Formula; Space group; Case; Method; Midgap formation energy [eV]
In2Cu2TeS3; No. 5; N at the S position, 2b position, fractional coordinates 0, 0.2, 0.5, optimal growth conditions for forming the defect; r²SCAN with HSE06 band edges; 2.62